Calculated properties

When monoclinic V5Se8 [C2/m, No. 12] is calculated with PBEsol, the a-axis lattice constant is 11.67 Å, the b is 6.864 Å and the lattice parameter c is 8.153 Å.